r2SCAN meta-GGA run on GaZn2CuS4 in I-42m finished: nearest neighbours (Ga–S) = 2.29 Å, nearest neighbours (Cu–S) = 2.30 Å, nearest neighbours (Zn–S) = 2.33 Å